Calculated properties

Ba₂AuP (space group R-3m, #166), neutral interstitial H atom (Hᵢ), simulation box of 28 atoms by r²SCAN => maximum atomic displacement in the host lattice 0.129 Å